Compound & Space group & Functional & Result \\
\hline
Rb2Ga2P2S9 & Pmn2_1, No. 31 & r²SCAN + SOC & hole-band spin splitting 6 meV; spin-orbit-induced spin splitting in the conduction band 1 meV \\
La6Ga2ON & Fm-3m & r²SCAN+rVV10 & reflectivity (450 nm) 58 %; reflectivity (550 nm) 55 %; reflectivity (633 nm) 63 %; reflectivity (650 nm) 64 % \\